First-principles data

[r2SCAN+SOC] trigonal Co2AuSn2 in P3m1, no. 156, under 3 GPa: average DOS within approximately ±0.2 eV of the Fermi level = 0.706 states/eV per atom, maximum local spin moment = 1.351 μ_B, maximum magnitude of the site-projected orbital moment = 0.093 μ_B